Calculated properties

compound  space group  functional  result
TlScP2Se7  C2  r2SCAN+rVV10  bandgap calculated with spin–orbit coupling (SOC) 1.64 eV
Pd6PtCu2  P42/mnm  r2SCAN  EFG Vzz (Pt) -1.62 ×10²¹ V/m²; EFG asymmetry parameter η at the Pt site 0.65